DFT results

[r²SCAN+rVV10] near-interface V_O, amorphous HfO2 on 1L WSe2, 2.5 Å deep in the a-HfO2 layer measured from interface 1, bonded to 3 Hf (remark: one site in one model; a metastable level in HSE06; the same calculation in HSE06 missed its lab check): defect level (+1/0) above the valence band edge of monolayer WSe2 = 1.34 eV
[HISS] a Se vacancy with added F near the interface of amorphous Al2O3 on monolayer WSe2, 1.6 Å into the monolayer WSe2 from interface 1 (remark: one site in one model; a metastable level in HSE06; the same calculation in HSE06 missed its lab check): defect level (+1/0) above the valence band edge of monolayer WSe2 = 0.71 eV